First-principles data

We ran DFT-LDA on monoclinic ClBr (P21/c) (remark: without LO-TO splitting) and found that its top zone-centre optical mode is 334 cm^-1.

When L12 GaFe3 (Pm-3m) (+2% biaxial strain in the (001) plane, other dimensions held) is calculated with PET-OMat-S (machine-learned potential) (remark: without LO-TO splitting), the top zone-centre optical mode is 258 cm^-1.

We ran DFT (PBEsol) on cubic ZrHfBa2O6 (Fm-3m) (-3% biaxial strain in the (001) plane, other dimensions held) (remark: without LO-TO splitting) and found that its top zone-centre optical mode is 901 cm^-1.

When tetragonal ordered BaS0.25Se0.75 (P4/mmm) is calculated with DFT (PBEsol) (remark: without LO-TO splitting), the top zone-centre optical mode is 192 cm^-1.

We ran DFT (PBEsol) on tetragonal Cu2Au2La (I4/mmm) (remark: without LO-TO splitting) and found that its top zone-centre optical mode is 178 cm^-1.

We ran r2SCAN meta-GGA on InAl2SbAs2 (Immm) (remark: without LO-TO splitting) and found that its top zone-centre optical mode is 253 cm^-1.

When cubic ZnCdTl2F6 (Fm-3m) is calculated with PBEsol+U (remark: without LO-TO splitting), the top zone-centre optical mode is 496 cm^-1.

We ran HSE06 hybrid DFT on trigonal AlGa3N3Sb (P3m1) (remark: without LO-TO splitting) and found that its top zone-centre optical mode is 752 cm^-1.

When rhombohedral MgCa2N6C6O6 (R-3) is calculated with MACE-MPA-0 (machine-learned potential) (remark: without LO-TO splitting), the top zone-centre optical mode is 1515 cm^-1.

We ran r2SCAN meta-GGA on chalcopyrite CdSiAs2 (I-42d) (+4.5% shear strain between [110] and [001]) (remark: without LO-TO splitting) and found that its top zone-centre optical mode is 389 cm^-1.

We ran r2SCAN meta-GGA on orthorhombic HfY2O5 (Cmcm) (remark: without LO-TO splitting) and found that its top zone-centre optical mode is 715 cm^-1.

We ran Stillinger-Weber (force field) on orthorhombic Hg2Cd5S6Se (Imm2) (-2% uniaxial strain along [100]) (remark: without LO-TO splitting) and found that its top zone-centre optical mode is 382 cm^-1.